ruthenium tribromide (Pmmn), CB electrons; HSE06+SOC; thermoelectric power (TEP) at room temperature with doping of 1e+18 per cubic centimetre: -640 μV K⁻¹; thermoelectric power (TEP) at room temperature with doping of 1e+19 per cubic centimetre: -441 μV K⁻¹; thermoelectric power (TEP) at room temperature with doping of 1e+20 per cubic centimetre: -243 μV K⁻¹; thermoelectric power (TEP) at room temperature with doping of 1e+21 per cubic centimetre: -64 μV K⁻¹